When the S-Sr pair (S_O–Sr_Hf) in m-HfO2 (-1 charge state, spin-1/2, at the O site with 3 Hf neighbors at an average distance of 2.08 Å, near-C1 symmetry) is calculated with DD-PBE0 on HSE06 geometries (remark: this charge is never the stable one), the summed spin population Σρ(Hf) is 0.00 electrons, the summed spin population Σρ(O) is 0.41 electrons, the summed spin population Σρ(S) is 0.57 electrons and the summed spin population Σρ(Sr) is 0.02 electrons.